{"formula": "zinc-blende InN", "case": "substitutional tin on the indium site, 1-in-16 replacement", "xc": "SevenNet-0 (machine-learned potential)", "ΔE_sub [eV]": -0.11}
{"formula": "2H-MoS2", "case": "substitutional niobium on the molybdenum site, +1.5% (0001) epitaxial strain, dopant fraction 1/8", "xc": "PBE+rVV10L", "remark": "doubtful: it includes the strain energy of another functional's geometry", "ΔE_sub [eV]": -0.52}
{"formula": "ZnAl2", "sg": "Immm", "case": "Ga substituting for Al, 1 in 18", "xc": "LDA", "remark": "doubtful: it includes the strain energy of another functional's geometry", "ΔE_sub [eV]": 0.05}
{"formula": "TiSnO4", "sg": "I-4m2", "case": "Ta substituting for Sn, 1 in 5", "xc": "vdW-DF-cx", "remark": "doubtful: it includes the strain energy of another functional's geometry", "ΔE_sub [eV]": -4.26}